We ran r2SCAN+U+rVV10 on silver lead manganese chloride (AgPb₂MnCl₈) [P2/m, no. 10] and found that its electronic DOS at the Fermi energy is 0.35 per eV per atom.
When BaSrCuGe₂Si [Fmmm, no. 69] is calculated with DFT (r2SCAN), the electronic DOS at the Fermi energy is 0.16 per eV per atom.
When AgSb₂As [P4mm, no. 99] is calculated with DFT (r2SCAN), the electronic DOS at the Fermi energy is 0.35 per eV per atom.
We ran DFT (r2SCAN) on barium lanthanum niobium oxide (Ba₃LaNb₂O₉) [P-3m1, no. 164] and found that its electronic DOS at the Fermi energy is 0.28 per eV per atom.
When the Ni-Ag-Ga compound Ni₂AgGa [P4/mmm, no. 123] is calculated with DFT (r2SCAN), the electronic DOS at the Fermi energy is 0.25 per eV per atom.
When Rh3Se2 [C2/c] is calculated with DFT (r2SCAN), the electronic DOS at the Fermi energy is 0.65 per eV per atom.
We ran DFT (r2SCAN) on the Y-Ir-Pt-Al compound Y₂IrPtAl₄ [Amm2, no. 38] and found that its electronic DOS at the Fermi energy is 0.54 per eV per atom.
When the Y-Pt-Sn compound Y₆Pt₂Sn [Immm, no. 71] is calculated with DFT (r2SCAN), the electronic DOS at the Fermi energy is 0.70 per eV per atom.
When La₂SiTe [P6₃/mmc, no. 194] is calculated with r2SCAN+rVV10, the electronic DOS at the Fermi energy is 0.071 per eV per atom.
When the Pd-Cu-Zn compound PdCu₆Zn₂ [C2/m, no. 12] is calculated with DFT (r2SCAN), the electronic DOS at the Fermi energy is 0.28 per eV per atom.
We ran DFT (r2SCAN) on ordered Ba₀.₅Ca₀.₅Zn [Amm2, no. 38] and found that its electronic DOS at the Fermi energy is 0.71 per eV per atom.
When SrRhAs2 [Imm2] is calculated with DFT (r2SCAN), the electronic DOS at the Fermi energy is 0.52 per eV per atom.
When the Y-Zr-Cu compound Y₄ZrCu₅ [P4/mmm, no. 123] is calculated with DFT (r2SCAN), the electronic DOS at the Fermi energy is 0.65 per eV per atom.
We ran DFT (r2SCAN) on lanthanum gold germanide (La₃Au₄Ge₄) [Immm, no. 71] and found that its electronic DOS at the Fermi energy is 0.34 per eV per atom.
When Ca3Pt2Ga4 [C2/m] is calculated with DFT (r2SCAN), the electronic DOS at the Fermi energy is 0.49 per eV per atom.
When the Ta-Ru-Pt compound Ta₃Ru₂Pt [Cmmm, no. 65] is calculated with DFT (r2SCAN), the electronic DOS at the Fermi energy is 0.79 per eV per atom.
When Hf3Pd4P3 [Pnma] is calculated with DFT (r2SCAN), the electronic DOS at the Fermi energy is 0.43 per eV per atom.
We ran DFT (r2SCAN) on the Ti-W compound TiW₃ [Fm-3m, no. 225] and found that its electronic DOS at the Fermi energy is 0.78 per eV per atom.
When TaMo5 [Cmmm] is calculated with DFT (r2SCAN), the electronic DOS at the Fermi energy is 0.46 per eV per atom.
When Sc5NiPd2 [Pbam] is calculated with DFT (r2SCAN), the electronic DOS at the Fermi energy is 0.83 per eV per atom.
We ran DFT (r2SCAN) on the Ti-Rh-Pd compound Ti₄Rh₃Pd [Pmma, no. 51] and found that its electronic DOS at the Fermi energy is 0.81 per eV per atom.
When ordered ZrIn₀.₇₅Al₀.₂₅ [P4/mmm, no. 123] is calculated with DFT (r2SCAN), the electronic DOS at the Fermi energy is 0.59 per eV per atom.
We ran DFT (r2SCAN) on the Fe-Co-Pt compound FeCo₃Pt [P2₁/m, no. 11] and found that its electronic DOS at the Fermi energy is 0.68 per eV per atom.
When the Ca-Pd-Al compound Ca₂Pd₂Al [C2/c, no. 15] is calculated with DFT (r2SCAN), the electronic DOS at the Fermi energy is 0.29 per eV per atom.
We ran DFT (r2SCAN) on ScPdCuSn [F-43m] and found that its electronic DOS at the Fermi energy is 0.34 per eV per atom.
We ran DFT (r2SCAN) on lanthanum platinum copper germanide (LaPtCuGe₂) [I-4m2, no. 119] and found that its electronic DOS at the Fermi energy is 0.36 per eV per atom.
When magnesium palladium phosphide (MgPd₆P) [R-3, no. 148] is calculated with DFT (r2SCAN), the electronic DOS at the Fermi energy is 0.45 per eV per atom.
When Ag₅TeSe₂ [I4/mmm, no. 139] is calculated with r2SCAN+rVV10, the electronic DOS at the Fermi energy is 0.51 per eV per atom.
We ran DFT (r2SCAN) on zirconium bismuth antimonide (Zr₄Bi₂Sb) [I-42d, no. 122] and found that its electronic DOS at the Fermi energy is 0.63 per eV per atom.
When La2PtAl3 [R-3m] is calculated with DFT (r2SCAN), the electronic DOS at the Fermi energy is 0.46 per eV per atom.
When the La-Ag-Ga compound LaAg₃Ga [Cmcm, no. 63] is calculated with DFT (r2SCAN), the electronic DOS at the Fermi energy is 0.50 per eV per atom.
We ran r2SCAN+rVV10 on indium tin antimonide (InSnSb) [P3m1, no. 156] and found that its electronic DOS at the Fermi energy is 0.36 per eV per atom.